Simulation summary

Crystal & Symmetry & Case & measured & Theory & Formation enthalpy [eV/atom] \\
\hline
CoMnFe2O6 & R3 & - & - & r2SCAN+U & -1.66 \\
BaHg2Bi2 & P4/nmm & - & - & r²SCAN & -0.40 \\
KMn4AsS3 & I4mm & - & - & r²SCAN & -0.94 \\
Cs2Fe2O(AsO4)2 & P-3m1 & - & - & r2SCAN+U & -1.64 \\
SmLuO3 & Cm & - & - & PBE & -3.42 \\
CdTlSb & Pnma & - & - & r2SCAN+rVV10 & -0.11 \\
MoNi3B4 & P63/m & - & - & PBE & -0.32 \\
NiS3 & P21 & - & - & PBE & -0.19 \\
Nb3Zn & Pm-3n & - & - & r²SCAN & -0.02 \\
Ag2ICl & R32 & - & - & r²SCAN & -0.39 \\
BaSr(CO3)2 & R3m & - & - & r2SCAN+rVV10 & -2.47 \\
ZnGaZrN3 & R3m & - & - & r²SCAN & -0.95 \\
OsCu3Al4 & Im-3m & - & - & PBE & -0.26 \\
BaZnOTe & R3m & - & - & HSE06 & -1.77 \\
NiPd2Be3 & P4/mmm & - & - & r²SCAN & -0.52 \\
Sr3Ni2O6 & C2/c & - & - & r2SCAN+U & -2.15 \\
LaNiAl & P-62m & - & - & r²SCAN & -0.49 \\
Lu2Os3Al & P63/mmc & no spin & - & r²SCAN & -0.48 \\
CaCrP & Pnma & - & - & r²SCAN & -0.84 \\
K4P2O7 & R3m & - & K4P2O7 (phase not stated): formation enthalpy -3202 kJ/mol & r²SCAN & -2.36 \\
Cs2CaCrF6 & P4/mmm & - & - & r2SCAN+U & -3.29 \\
K2CoCl4 & P21/m & - & - & r2SCAN+U & -1.75 \\
Li7Al & Fm-3m & - & - & PBE & -0.04 \\
U2O5 & Cm & - & - & r2SCAN+U & -3.24 \\